## CaIrO3-type MgGeO3
r²SCAN+rVV10 results
formation energy: -2.3 eV/atom
measured: MgGeO3 (phase not stated): formation enthalpy = -1208.3 kJ/mol (298 K)

## Ba7AlTa16O48 in No. 1
GGA-PBEsol results
bulk modulus: 85 GPa

## O3-type KCrO2(10-14) slab
r²SCAN+U results
ionization energy: 2.8 eV

## BaCdSn3(100) slab in No. 107
RPBE results
adsorption energy of H by RPBE: 0.29 eV
adsorption energy of OH by RPBE: -0.24 eV
adsorption energy of H less that of OH by RPBE: 0.54 eV

## U3NbC4 in No. 13
r²SCAN+rVV10 results
volume: 14 Å³/atom

## CdInAsS in No. 160
HSE results
calculated least direct gap: 0.91 eV

## La2Sc2O in No. 123
r²SCAN+rVV10 results
volume: 22 Å³/atom

## HoGeSi in Cmcm
DFT-LDA results
shear modulus: 58 GPa
Young's modulus: 143 GPa

## Sr6YGa(BO3)6 in No. 148
r²SCAN results
formation energy: -3.0 eV/atom

## CsInTe in Cmcm
r²SCAN+rVV10 results
density: 5.01 g/cm³
energy above competing phases: 38 meV/atom
cohesive energy: 2.81 eV/atom
states at Fermi level: 0.04 per eV per atom

## U2Pt3Al in No. 194
r²SCAN results
volume: 18 Å³/atom

## SrZr(BO3)2 in No. 148
r²SCAN results
shear modulus: 48 GPa
Young's modulus: 127 GPa